First-principles data

Compound & Symmetry & Case & Method & Remark & Surface energy [J/m2] & measured \\
\hline
RuNiSi$_4$ (101) surface & P4/mmm & t$_{film}$ = 9.5 Å & DFT (PBE) & doubtful: it includes the strain energy of another functional's geometry & 1.2 & - \\
Pt$_2$Si$_3$ (0001) surface & P6$_3$/mmc & t$_{film}$ = 18.2 Å & PET-MAD-S 1.6 (machine-learned potential) & - & 1.2 & - \\
GeO2 & C2221 & (110) surface, 4.4 Å film & DFT (PBEsol) & - & 0.4 & - \\
YZnAsO (100) surface & P4/nmm & t$_{film}$ = 7.9 Å & DFT (PBEsol) & doubtful: it includes the strain energy of another functional's geometry & 1.0 & - \\
NaHS (010) surface & P2$_1$/m & t$_{film}$ = 9.0 Å & DFT (r2SCAN) & - & 0.3 & - \\
ordered In$_{0.8}$Ga$_{0.2}$Te (100) surface & C2/m & t$_{film}$ = 18.6 Å & DFT (PBEsol) & - & 0.4 & - \\
Nb$_2$SiC (110) surface & P4/mmm & t$_{film}$ = 9.7 Å & DFT (PBE) & - & 0.3 & - \\
RuCoAl$_4$ (11-20) surface & R-3m & t$_{film}$ = 6.1 Å & DFT (PBE) & - & 1.5 & - \\
hexagonal Na$_3$Bi (0001) surface & P6$_3$/mmc & t$_{film}$ = 5.6 Å & DFT (LDA) & doubtful: it includes the strain energy of another functional's geometry & 0.4 & - \\
ordered Ta$_{0.25}$Nb$_{0.75}$O$_2$ (010) surface & Cmmm & t$_{film}$ = 7.0 Å & DFT (r2SCAN) & - & 1.1 & - \\
alpha-cristobalite SiO$_2$ (001) surface & - & t$_{film}$ = 7.0 Å & DFT (PBEsol) & - & 2.0 & SiO2 (amorphous): mean surface energy 0.27 J/m² (surface enthalpy) \\
Nb$_2$CTe (100) surface & Imm2 & t$_{film}$ = 8.0 Å & DFT (PBE) & - & 0.9 & - \\
rock-salt CdO (001) surface & - & t$_{film}$ = 11.9 Å & DFT (PBE) & - & 0.5 & CdO (Fm-3m): mean surface energy 0.5 J/m² (rough surface enthalpy from heat of dissolution of powder, heat of solution calorimetry) \\
Al$_2$GaAs$_3$ (010) surface & Imm2 & t$_{film}$ = 6.1 Å & DFT (PBE) & - & 0.8 & - \\
Pt3PdBi8 & R-3 & (0001) surface, 7.8 Å film & PET-OMat-S (machine-learned potential) & - & 0.6 & - \\
Au$_2$O$_3$ (010) surface & Fdd2 & t$_{film}$ = 9.7 Å & DFT (PBE) & - & 1.1 & - \\
ZnGeN$_2$ (11-20) surface & R3m & t$_{film}$ = 8.1 Å & SevenNet-l3i5+D3(BJ) (machine-learned potential) & - & 1.5 & - \\
ordered Ta$_{0.5}$Nb$_{0.5}$Sb (100) surface & Imm2 & t$_{film}$ = 5.5 Å & MACE-MPA-0 (machine-learned potential) & - & 1.3 & - \\
NaGeNO (100) surface & Pca2$_1$ & t$_{film}$ = 14.0 Å & MACE-MPA-0+D3(BJ) (machine-learned potential) & - & 1.2 & - \\
karrooite (MgTi$_2$O$_5$) & Cmcm & (001) surface plane, t$_{film}$ = 5.1 Å & RPBE & doubtful: it includes the strain energy of another functional's geometry & 1.0 & - \\
Si$_2$CGe (11-20) surface & P3m1 & t$_{film}$ = 8.6 Å & PET-OMAD-S (machine-learned potential) & - & 0.5 & - \\
CdAs$_2$O$_6$ (11-20) surface & P-31m & t$_{film}$ = 9.8 Å & DFT (PBEsol) & - & 1.1 & - \\
NaNbO3 & R3c & (11-20) surface, 5.5 Å film & PET-MAD-S 1.6 (machine-learned potential) & - & 0.9 & - \\
ordered ZnS$_{0.5}$Se$_{0.5}$ (10-10) surface & P6$_3$mc & t$_{film}$ = 6.7 Å & DFT (LDA) & doubtful: it includes the strain energy of another functional's geometry & 0.6 & - \\
ullmannite-type PdSbS & P213 & (001) surface, 6.3 Å film & DFT (r2SCAN) & doubtful: it includes the strain energy of another functional's geometry & 0.5 & - \\
TiMoN$_2$O$_2$ (001) surface & C2/m & t$_{film}$ = 6.3 Å & optB88-vdW & doubtful: it includes the strain energy of another functional's geometry & 0.8 & - \\
FeSe & P63/mmc & (11-20) surface, 5.6 Å film & DFT (PBEsol) & - & 0.8 & - \\
FeCu$_4$Al$_5$ (101) surface & P4/mmm & t$_{film}$ = 11.5 Å & DFT (LDA) & doubtful: it includes the strain energy of another functional's geometry & 1.9 & - \\
delta-WN & P-6m2 & (11-20) surface, 5.7 Å film & DFT (r2SCAN) & - & 1.8 & - \\
RuO$_2$ (001) surface & P4$_2$/mnm & t$_{film}$ = 6.2 Å & DFT (PBEsol) & - & 2.0 & - \\
Ca$_2$Sn (001) surface & Pnma & t$_{film}$ = 9.6 Å & PBE+D3(BJ) & doubtful: it includes the strain energy of another functional's geometry & 1.1 & - \\
wurtzite MgTe (10-10) surface & - & t$_{film}$ = 11.9 Å & PBE+D3 & doubtful: it includes the strain energy of another functional's geometry & 0.4 & - \\